Calculated properties

r²SCAN predicts that c-Si (Fd-3m) at a substitutional Be doping level of 3.9×10²⁰ cm⁻³ (atomic fraction 0.781%) (periodic array of neutral dopants, at the undoped r2SCAN lattice, site symmetry -43m) (remark: not checked against measurements) has an avg. NN bond length at the Be atom of 2.235 Å, a Be displacement from the substitutional site of 0.00 Å and an average distance from the original host atom to its nearest neighbors before substitution of 2.357 Å.